Boltzmann equation in the hybrid HSE06 run on BaCu2O2 [I41/amd], temperature: 300 finished: HSE06-BTE ⟨κl⟩ at 300 K = 2.51 W/(m K), smallest principal value of the HSE06 BTE lattice thermal conductivity tensor at 300 K = 1.84 W/(m K), κL anisotropy (max/min) at 300 K from the HSE06 phonon BTE = 1.55, mean frequency-normalised phonon linewidth at 300 K from HSE06 Boltzmann transport = 4.71 %, fractional contribution of the wave-like channel to κph at T = 300 K (BTE, HSE06 force constants) = 12.91 %
r²SCAN+rVV10 run on Cs2HgAsI6 (1 0 0) [Fm-3m, cubic] finished: E_surf = 0.22 J/m2